LAK on r2SCAN geometries run on amorphous In-Zn oxide (In:Zn = 1:5), Zn atom (neighbours O at 1.92, 1.99 and 1.99 Å; H at 1.78 Å; nearest metal Zn at 2.83 Å; 1.78 Å from the defect) at interstitial H (charge 0; as H on metal; nearest metals Zn at 1.6 Å, Zn at 1.8 Å, In at 2.7 Å, Zn at 2.9 Å and Zn at 2.9 Å) (remark: a learned potential made the glass; the structure isn't a minimum in HSE06; this form is never the stable one in HSE06) finished: s-orbital spin population in the atom's PAW sphere = -0.004 electrons, spin-up minus spin-down p occupancy of the atom's PAW sphere = 0.010 electrons, d-projected spin population within the atomic PAW sphere = 0.032 electrons
B2GP-PLYP-D3(BJ)//ωB97X-D3(BJ) run on gaseous RuMeCl3⁺, doublet, cation of: trichloro(methyl)ruthenium finished: electronic energy difference E(quartet) − E(doublet) = 0.22 eV
one-shot HSE06 on r2SCAN+rVV10 orbitals and geometries run on slab model of the orthorhombic Pca21 HfO2 (101) surface (free-standing, 8 cation layers), polar axis c, at +1.5% biaxial strain, with 1 × (OH⁻ added on the positive face and H⁺ added on the negative face) per 37 Å² cell (remark: not checked against measurements; sensitive to the arrangement of H; the k-mesh can miss a band edge) finished: ionization potential E_vac − E_VBM at the positively polarized surface = 7.69 eV, ionization energy of the negative polar surface = 6.05 eV, EA of the positively polarized surface = 3.04 eV, depth of the conduction band minimum below the vacuum level of the negative polar face = 1.40 eV, computed Eg (counting any surface states) = 4.65 eV
transition-state theory on HSE06-D3(BJ)//r2SCAN+rVV10 run on methylated amorphous SiO2 as a model for SiOCH, with 2.8 Si–CH3 nm⁻² and 1.4 OH nm⁻², reaction O-[C3H9Si]* + HfCl4 → O-HfCl3* + [C3H9Si]Cl at a full inhibitor layer of (dimethylamino)trimethylsilane (bound by SiMe3(NMe2) + H* → SiC3H9* + C2H7N; 0.7 per nm²), 1.45 nm² cell, gas at 10 Pa (remark: not checked against measurements; one patch of a glass that a learned potential made; the slab may have a lower form; with estimated vibrations) finished: log10 of the first-order rate constant for reaction of the adsorbed species, in s⁻¹, at 250 °C = -1.0
r2SCAN+rVV10 run on SiF4 on Si(100)-(2×1) where every dimer carries one OH on one atom and one H on the other, the OH always on the same side of the row, coverage 0.85 per nm², intact finished: E_def,surf = 0.03 eV, molecular deformation energy on adsorption = 0.06 eV, interaction energy between the deformed adsorbate and the deformed surface = -0.52 eV, nonlocal vdW term of the adsorption energy = -0.21 eV, ZPE change on adsorption = 0.02 eV, highest adsorbate harmonic frequency = 1027 cm^-1
B3LYP-D4/C-PCM run on first transition state in the aqueous cleavage of the Si-O bond of Si(OCH2CH3)3-OCH2CH3 by acid hydrolysis with H3O⁺, 3 further explicit waters, etchant at 1 mol/L, associative path; at this point: Si-O forms and H transfer finished: Si-O bond distance (bond to the leaving group) = 1.783 Å, modulus of the imaginary frequency ωi = 177 cm^-1, internuclear distance of the nascent Si–O bond = 2.320 Å, forming bond–leaving group bond angle = 174 degrees
transition-state theory on optB88-vdW//r2SCAN+rVV10 run on W(110) (clean surface), reaction Hf(NMe2)4 → Hf(NMe2)3* + NMe2* (Hf(NMe2)4 = tetrakis(dimethylamido)hafnium) at a full inhibitor layer of methoxytrimethylsilane (bound by SiMe3(OMe) → SiC4H11O* + ½ H2; 2.7 per nm²), 1.48 nm² cell, gas at 10 Pa (remark: not checked against measurements; the inhibitors move aside, over an unknown barrier; the product can fall back, so it assumes a further step that takes 1 s; with estimated vibrations) finished: lg(r_net / s⁻¹) per site, competing pathways excluded, T = 150 °C = -25.7, lg(r_net / s⁻¹) per site, competing pathways excluded, T = 250 °C = -22.2, lg(r_net / s⁻¹) per site, competing pathways excluded, T = 350 °C = -21.0
r2SCAN+rVV10 run on P-doped amorphous SiO2 (PSG) with eight Si atoms for every P atom (simulation cell Si32P4O74), reaction P-O + HCl → P-Cl + H-O of one molecule with one P-O bond, at one 1.6 Å bond picked for a low transition state, with the attacked P bonded to 4 O, and the leaving O to 2 P at an angle of 133° to the bond (remark: barely checked against measurements; the glass is a bond-switching model; other bonds change too; probably about 0.2 eV too low, to judge by coupled cluster on molecules; the highest of 2 saddles; a higher saddle may lie on the way) finished: barrier height ΔE‡ relative to the infinitely separated molecule and glass = 1.19 eV, activation energy relative to the molecule's lowest-energy state next to the bond = 1.52 eV
harmonic transition-state theory on RPBE//rev-vdW-DF2 run on reaction Ni(tmeda)Cl2* + Si* → Ni(tmeda)Cl* + SiCl* on Ni-terminated δ-Ni2Si(100) (axes b < a < c), tmeda: tetramethylethylenediamine (remark: the surface itself rearranges) finished: lg(kf/s⁻¹) at 200 °C, site-normalised, unit coverages = 2.8, lg(kf/s⁻¹) at 300 °C, site-normalised, unit coverages = 4.7, lg(kf/s⁻¹) at 400 °C, site-normalised, unit coverages = 6.0, log10 of the reverse reaction rate per site in s⁻¹ at unit coverages and 300 °C = -4.9
DFT (r2SCAN) run on 4H-carborundum in P6_3mc, Hf_Si center, 4H polytype, quasi-cubic (k) Si site, neutral finished: hafnium–carbon distance for the 3 closest carbon neighbors = 2.09 Å, Hf–C bond-stretching force constant (3 nearest C neighbours) = 15.3 eV/Å², interatomic distance r(Hf–C) to the 4th closest C atom = 2.11 Å, spring constant along the line from hafnium to the 4th closest carbon atom = 13.6 eV/Å²
B2GP-PLYP-D3(BJ)//ωB97X-D3(BJ) run on gas-phase dissociation SbCl2(SMe) → SbCl2 + SMe (remark: not checked against measurements) finished: bond dissociation energy at 0 K = 2.53 eV
r2SCAN + transition-state theory with a kT/h prefactor run on Si dangling bond (backed by two Si and one O) near the interface of SiO2 on Si(001) under 1.5% biaxial tension, 0.7 Å into the Si from interface 2, total charge 0, reaction: Si• + H2 → Si-H + H (remark: one path at one site in one model; the released atom ends up bonded, not free; the same calculation in HSE06 missed its lab check) finished: log10(kf/s⁻¹) with zero-point energy correction at 125 °C = 8.6, log10(kf/s⁻¹) with zero-point energy correction at 400 °C = 10.6, log10 of the ZPE-corrected reverse rate constant in s⁻¹ at 125 °C = 7.8, log10 of the ZPE-corrected reverse rate constant in s⁻¹ at 400 °C = 10.1
r2SCAN-D4//ωB97X-D3(BJ) run on gaseous HfCpBr3, name: tribromo(cyclopentadienyl)hafnium (remark: not checked against measurements) finished: VIE = 9.03 eV, ionization energy (adiabatic) = 8.88 eV, electron affinity (vertical) = 0.58 eV, electron affinity E(optimized neutral) − E(optimized anion) = 0.94 eV, anion VDE = 1.28 eV
DFT-PBEsol run on AlN(10-10), with one NH2 on each top Al and one H on each top N, band of the C-H stretch of CH2 bonded to C and N (the 2nd highest in wavenumber of 3 such; one mode per cell) at the reacting site after the step N-H* + Hf(NEtMe)4 → N-Hf(NEtMe)3* + HNEtMe, 0.9 nm² cell (remark: the product may have lower forms) finished: harmonic wavenumber = 2912 cm^-1
ωB97X-D3(BJ) run on gaseous Co(NO), name: nitrosylcobalt (remark: a ground state's spin is unsure; lacks the spin-orbit correction) finished: cobalt–nitrogen distance = 1.748 Å
HSE06 ΔSCF on r2SCAN+rVV10 geometries run on OH-terminated α-Al2O3(1-102) with terminal and bridging OH densities of 4.1 and 4.1 nm⁻², respectively finished: interior O 1s BE (depth ≈ 6 Å, vs. E_vac, one-point calibration to experiment) = 535.76 eV